DFT results

GdTiNbO6 (space group No. 33) was studied in r2SCAN (remark: the magnetic order is undecided), where its magnetic moment per atom equals 0.00 μ_B/atom.

Within r2SCAN, Mo6OsPt (space group No. 200) is found to have a magnetic moment per atom of 0.00 μ_B/atom.

Within r²SCAN+rVV10, V2WO8 (space group No. 35) is found to have a magnetic moment per atom of 0.00 μ_B/atom.

Within r2SCAN, NbV3Co4Si4 (space group No. 215) is found to have a magnetic moment per atom of 0.00 μ_B/atom.